Calculated properties

formula & space group & method & result \\
\hline
GaNi$_{2}$Rh & I-4m2 & r2SCAN & Ni 3d PDOS at E$_{F}$ (states/eV/Ni atom) 0.77; Rh 4d PDOS at E$_{F}$ (states/eV/Rh atom) 0.59; Ga 4s PDOS at E$_{F}$ (states/eV/Ga atom) 0.039; Ga 4p PDOS at E$_{F}$ (states/eV/Ga atom) 0.18 \\
Cu$_{2}$Si & Cmcm & r2SCAN & average Cu Bader charge -0.02 e; average Si Bader charge 0.04 e \\
F$_{3}$LiPd & Immm & r2SCAN & energy separation between the two highest valence bands 0.00 eV \\
TiNi9Si2 & P4/mmm & r2SCAN & resistivity–mean free path product along the worst axis 26.5 ×10⁻¹⁶ Ω m² \\
Co$_{2}$Zn & C2/m & r2SCAN & average volume per atom 11 Å³/atom \\
CoCu$_{4}$Ge$_{2}$S$_{7}$ & C2 & r2SCAN & magnetization M 0.0 μ_B/atom \\
CuLiPa$_{2}$S$_{5}$ & Cmc2$_{1}$ & r2SCAN & conduction-band density-of-states effective mass 1.1 m0; effective conduction band density of states (300 K) 2.7e+19 per cm³; energy difference from the first conduction band to the next with the same spin 0.02 eV; hole effective mass m$_{p}$* 8.5 m0; valence-band density-of-states effective mass 5.0 m0; N$_{V}$ (300 K) 2.8e+20 per cm³ \\
B$_{2}$GeRh$_{5}$ & Immm & r2SCAN & bandwidth of hyperbolic dispersion 0.00 eV; mean ε2 over 800–2500 nm (interband only, no Drude term) 49 \\